First-principles data

- IrPtGe2 [Pmc21]: r²SCAN iridium electric field gradient (V$_{zz}$) 13.2 ×10²¹ V/m², EFG asymmetry parameter η at the Ir site 0.55, abs(C$_Q$) for Ir 261 MHz, highest Ir NQR frequency 137 MHz, platinum electric field gradient (V$_{zz}$) 12.8 ×10²¹ V/m², EFG asymmetry parameter η at the Pt site 0.15
- hexagonal Ni$_3$Ir [P6$_3$/mmc, no. 194]: r²SCAN abs(C$_Q$) for Ir 20.5 MHz, highest Ir NQR frequency 10.2 MHz